Calculated properties

amorphous-phase InGaZnO4, Ga atom (bonded to 4 O; 2.42 Å from the defect) at interstitial H (charge -1; as a hydroxyl; nearest metals Ga at 2.4 Å, In at 2.6 Å, Ga at 2.7 Å, Zn at 2.8 Å and In at 3.3 Å) | r2SCAN (remark: not checked against measurements; a learned potential made the glass; it may ionize in a larger cell; metals trap two of the electrons, and in HSE06 such forms are almost never as stable as charge +1; without the cell's charged background, about 0.2 eV higher per unit of positive charge; with the core hole its sign may differ) | initial-state Ga 1s core-level binding energy shift relative to the Ga average in the defect-free film 0.37 eV | Ga 1s binding energy shift without final-state effects, relative to the same atom in the absence of the defect 0.40 eV